## P63/mmc Zr(0001) on Fm-3m Li2O(111)
r²SCAN+rVV10 with HSE06 band edges results
remark: this method failed a lab check: a barrier's change between two metals on one substrate
φBn: 2.35 eV
φBp: 4.32 eV

## orthorhombic As2O5(100)/tetragonal Ga2AsP(001) [zincblende (100)] interface
r²SCAN+rVV10 results
work of separation: 1.51 J/m^2
closest atomic contact across the interface: 1.86 Å
interface dipole potential step ΔV: 1.12 eV

## cubic BaO(100)/orthorhombic Ca2Ge(001) interface
r²SCAN+rVV10 results
work of separation: 0.889 J/m^2
closest atomic contact across the interface: 2.21 Å
interface dipole potential step ΔV: -1.83 eV

## tetragonal CdSiAs2(101)/cubic BaSnO3(110) interface
r²SCAN+rVV10 results
work of separation: 0.738 J/m^2
closest atomic contact across the interface: 2.21 Å
interface dipole potential step ΔV: 0.0798 eV

## rhombohedral SnSb2Te4(0001) on a rhombohedral KTbS2(10-11) substrate
r²SCAN+rVV10 with HSE06 band edges results
remark: 4f levels left out
valence band offset of SnSb2Te4 with respect to KTbS2: 0.949 eV
conduction band offset of SnSb2Te4 with respect to KTbS2: -1.97 eV

## P2/c LuTaO4(11-1) on Pnnm CaBr2(010), fit 2
r²SCAN+rVV10 with HSE06 band edges results
valence band offset of LuTaO4 with respect to CaBr2: -1.00 eV
conduction band offset of LuTaO4 with respect to CaBr2: -1.18 eV

## R3m MoS2(0001) on Pm-3m KMgF3(100)
r²SCAN+rVV10 results
work of separation: 0.362 J/m^2
closest atomic contact across the interface: 2.90 Å
interface dipole potential step ΔV: -0.312 eV

## ferroelectric orthorhombic HfO2(110) on a cubic InP(110) substrate
r²SCAN+rVV10 with HSE06 band edges results
valence band offset of HfO2 with respect to InP: -2.69 eV
conduction band offset of HfO2 with respect to InP: 1.97 eV

## Cmcm FeAl6(001) on R3m MoS2(0001)
r²SCAN+rVV10 results
remark: this method failed a lab check: work of separation
work of separation: 0.559 J/m^2

## TiSi2O6 [#15], (110) surface
r2SCAN results
ionization energy: 7.76 eV

## 3C-Ag(111) on SiO2(001) [P4_32_12], coincidence cell 2
r²SCAN+rVV10 with HSE06 band edges results
remark: this method failed a lab check: a barrier's change between two metals on one substrate
φBn: 3.41 eV
φBp: 4.18 eV
observed: Ag on SiO2 (amorphous): Schottky barrier for electrons 4.2 eV (film, relative to Al barrier set at 3.2 eV, MOS flat-band voltage)

## 413 MAX phase AlTi4N3(0001)/tetragonal La2O2Te(101) interface
r²SCAN+rVV10 results
remark: this method failed a lab check: work of separation
work of separation: 1.31 J/m^2

## rhombohedral As(0001)/hexagonal WS2(0001) interface, coincidence cell 2
r²SCAN+rVV10 results
remark: this method failed a lab check: work of separation
work of separation: 0.283 J/m^2

## P63/mmc Zr(0001) on I4/mmm WSi2(101)
r²SCAN+rVV10 results
work of separation: 4.22 J/m^2
closest atomic contact across the interface: 2.64 Å
contact potential difference Φ(Zr) − Φ(WSi2): -0.789 eV

## tetragonal PtS(112)/monoclinic TaON(100) interface, coincidence cell 2
r²SCAN+rVV10 results
work of separation: 0.653 J/m^2
closest atomic contact across the interface: 2.09 Å
interface dipole potential step ΔV: 0.826 eV

## cubic AuZn(100) on cubic MgSe2(100), coincidence cell 2
r²SCAN+rVV10 with HSE06 band edges results
remark: this method failed a lab check: a barrier's change between two metals on one substrate
φBn: 1.09 eV
φBp: 1.58 eV

## rhombohedral RbYS2(10-14)/hexagonal WSe2(0001) interface
r²SCAN+rVV10 results
work of separation: 0.322 J/m^2
closest atomic contact across the interface: 3.50 Å
interface dipole potential step ΔV: -0.296 eV

## monoclinic CuAl(10-1) on monoclinic Y2SiO5(11-1)
r²SCAN+rVV10 with HSE06 band edges results
remark: this method failed a lab check: a barrier's change between two metals on one substrate
φBn: 1.49 eV
φBp: 5.07 eV

## film of Cr3Ta on amorphous ZrO2
r2SCAN results
remark: a learned potential made the glass
separated-electrode WF: 4.04 eV
ideal work of separation with unrelaxed surfaces: 3.43 J/m^2

## orthorhombic Nb5B6(010)/tetragonal GeO2(100) interface
r²SCAN+rVV10 results
remark: this method failed a lab check: work of separation
work of separation: 3.57 J/m^2

## cubic ZnSe(100) on a double perovskite Ca3WO6(001) substrate, coincidence cell 3
r²SCAN+rVV10 with HSE06 band edges results
valence band offset of ZnSe with respect to Ca3WO6: 2.15 eV
conduction band offset of ZnSe with respect to Ca3WO6: -0.130 eV

## I41/a BaAu2O4(101) on R-3m MgAl2Se4(0001)
r²SCAN+rVV10 results
work of separation: 0.607 J/m^2
closest atomic contact across the interface: 1.78 Å
interface dipole potential step ΔV: -0.321 eV

## cubic AlP(100) on a cubic FeS2(100) substrate
r²SCAN+rVV10 with HSE06 band edges results
valence band offset of AlP with respect to FeS2: 0.725 eV
conduction band offset of AlP with respect to FeS2: 0.751 eV

## cubic SrS(100) on a tetragonal LaCuOS(001) substrate
r²SCAN+rVV10 with HSE06 band edges results
valence band offset of SrS with respect to LaCuOS: -1.42 eV
conduction band offset of SrS with respect to LaCuOS: -0.862 eV